{"formula": "gaseous ZnMeCl", "case": "name: chloro(methyl)zinc", "xc": "binary-encounter-Bethe (BEB) theory on G0W0 levels//ωB97X-D3(BJ)", "remark": "not checked against measurements", "electron energy at the peak of the ionization cross section [eV]": 77}
{"formula": "gaseous BCl(NMe2)", "case": "name: chloro(dimethylamido)boron", "xc": "binary-encounter-Bethe (BEB) theory on G0W0 levels//ωB97X-D3(BJ)", "remark": "not checked against measurements", "electron energy at the peak of the ionization cross section [eV]": 72}
{"formula": "gaseous (SiF3)2O", "case": "name: hexafluorodisiloxane", "xc": "binary-encounter-Bethe (BEB) theory on G0W0 levels//ωB97X-D3(BJ)", "remark": "not checked against measurements", "electron energy at the peak of the ionization cross section [eV]": 116}
{"formula": "gaseous ZnEt(NHtBu)", "case": "name: (tert-butylamido)(ethyl)zinc", "xc": "binary-encounter-Bethe (BEB) theory on G0W0 levels//ωB97X-D3(BJ)", "remark": "not checked against measurements", "electron energy at the peak of the ionization cross section [eV]": 78}
{"formula": "gaseous Ga(OiPr)2", "case": "name: diisopropoxogallium", "xc": "binary-encounter-Bethe (BEB) theory on G0W0 levels//ωB97X-D3(BJ)", "remark": "not checked against measurements", "electron energy at the peak of the ionization cross section [eV]": 78}
{"formula": "gaseous SnCl3(StBu)", "case": "name: (tert-butanethiolato)trichlorotin", "xc": "binary-encounter-Bethe (BEB) theory on G0W0 levels//ωB97X-D3(BJ)", "remark": "not checked against measurements", "electron energy at the peak of the ionization cross section [eV]": 68}
{"formula": "gaseous chd", "case": "name: 1,3-cyclohexadiene", "xc": "binary-encounter-Bethe (BEB) theory on G0W0 levels//ωB97X-D3(BJ)", "remark": "not checked against measurements", "electron energy at the peak of the ionization cross section [eV]": 72}
{"formula": "gaseous TeCl4", "case": "name: tellurium tetrachloride", "xc": "binary-encounter-Bethe (BEB) theory on G0W0 levels//ωB97X-D3(BJ)", "remark": "not checked against measurements", "electron energy at the peak of the ionization cross section [eV]": 66}
{"formula": "gaseous AlMe2Br", "case": "name: bromodimethylaluminium", "xc": "binary-encounter-Bethe (BEB) theory on G0W0 levels//ωB97X-D3(BJ)", "remark": "not checked against measurements", "electron energy at the peak of the ionization cross section [eV]": 64}
{"formula": "gaseous SiF3(NH2)", "case": "name: aminotrifluorosilane", "xc": "binary-encounter-Bethe (BEB) theory on G0W0 levels//ωB97X-D3(BJ)", "remark": "not checked against measurements", "electron energy at the peak of the ionization cross section [eV]": 104}
{"formula": "gaseous AlCpH2", "case": "name: (cyclopentadienyl)dihydridoaluminium", "xc": "binary-encounter-Bethe (BEB) theory on G0W0 levels//ωB97X-D3(BJ)", "remark": "not checked against measurements", "electron energy at the peak of the ionization cross section [eV]": 67}
{"formula": "gaseous Si(OtBu)2", "case": "name: bis(tert-butoxo)silicon", "xc": "binary-encounter-Bethe (BEB) theory on G0W0 levels//ωB97X-D3(BJ)", "remark": "not checked against measurements", "electron energy at the peak of the ionization cross section [eV]": 75}